Simulation summary

LDA run on monoclinic ordered In0.5Ga0.5S (C2/m, #12) finished: hole mass (harmonic mean over directions) = 0.301 m_e